NbCo<sub>4</sub>Al [F-43m]; PET-OMat-S (machine-learned potential) (remark: without LO-TO splitting); highest-frequency Γ mode without LO–TO splitting 386 cm-1
SrCa2Bi2 [P-3m1]; DFT-PBEsol (remark: without LO-TO splitting); highest-frequency Γ mode without LO–TO splitting 176 cm-1
Ta4Cr [R-3m], on the lattice of V4Cr; MACE-MPA-0 (machine-learned potential) (remark: without LO-TO splitting); highest-frequency Γ mode without LO–TO splitting 362 cm-1
ordered In<sub>0.4</sub>Al<sub>0.6</sub>As [I-4m2], at 4 GPa; DFT-r2SCAN (remark: without LO-TO splitting); highest-frequency Γ mode without LO–TO splitting 394 cm-1